Simulation summary

With r2SCAN, we obtain for Al3Ir (P63/mmc) (remark: not checked against measurements) a bulk ballistic conductance per area at 300 K (along [1-210]) of 0.235 ×10¹⁵ S/m².
Calculations on Ru₂Al₃ (I4/mmm) with PBEsol + non-self-consistent spin-orbit coupling on rescaled r²SCAN geometries (remark: not checked against measurements) yield a bulk ballistic conductance per area at 300 K (along [1-1-1]) of 0.318 ×10¹⁵ S/m².
Calculations on W2N (I41/amd) with RPBE on rescaled r²SCAN geometries (remark: not checked against measurements) yield a bulk ballistic conductance per area at 300 K (along [1-1-1]) of 0.817 ×10¹⁵ S/m².